[r2SCAN meta-GGA] Ti6FeS2 (space group P-62m): interband ε2 (0.5 eV) = 62, interband ε2 (0.75 eV) = 54, interband ε2 (1 eV) = 42, interband ε2 (1.25 eV) = 35, interband ε2 (1.5 eV) = 33, interband ε2 (2 eV) = 26